The (110) surface of BiNbO4 (space group Cmc21) (11.3 Å film) was studied in DFT (r2SCAN), where its electron affinity equals 3.66 eV.